| Crystal | Symmetry | Theory | Result |
|---|---|---|---|
| YZr2Fe9 | R-3m | r2SCAN | magnetic moment 1.52 μ_B/atom |
| SrLaCoFeO6 | Cm, no. 8 | HSE06 | calculated smallest direct gap 1.70 eV |
| Na2BeSiO4 | P21/c, no. 14 | r2SCAN | elastic constant C44 52.6 GPa; elastic constant C55 63.4 GPa; elastic constant C66 64.7 GPa; elastic constant C15 -1.2 GPa; elastic constant C25 9.5 GPa; elastic constant C35 -12.0 GPa |
| CaLa2Sc | P4/mmm | r2SCAN | cell volume per atom 36.2 A^3/atom |
| MnPtAl | P63/mmc | r2SCAN | cell volume per atom 14.9 A^3/atom |
| CoPt2Zn8 | Immm, no. 71 | r2SCAN | calculated energy band gap 0.00 eV |
| Cs2LiGeBr5 | Cmc21, no. 36 | r2SCAN+rVV10 | principal component of the electric field gradient at the lithium site 0.102 ×10²¹ V/m²; lithium electric field gradient (EFG) asymmetry parameter 0.26; Li quadrupolar coupling constant CQ (absolute value) 0.098 MHz; highest nuclear quadrupole resonance frequency of lithium 0.050 MHz; principal component of the electric field gradient at the germanium site -6.16 ×10²¹ V/m²; germanium electric field gradient (EFG) asymmetry parameter 0.23 |
| Sc6Mo7 | R-3m | r2SCAN | density of states at the Fermi level 1.14 per eV per atom |